{"formula": "(101) surface of α-cristobalite SiO2 with 4.9 Q³ silanols/nm²", "case": "band of the Si-O stretch of OH bonded to Si (mixed with the bend of OH bonded to Si; motion of the slab's own bonds; the lower in wavenumber of 2 such; 2 modes per cell) at the reacting site after the step O-Hf(C5H5)(OH)2* + H2O → O-Hf(OH)3* + CpH (earlier: HfCp(NMe2)3 binds at O-H and loses NMe2 as HNMe2, then H2O replaces the grafted group's NMe2 with OH, releasing HNMe2 (twice)), 1.6 nm² cell", "xc": "rev-vdW-DF2", "remark": "such values missed their lab check in r2SCAN+rVV10; the product may have lower forms", "ω_harm (intensity-weighted mean) [1/cm]": 882}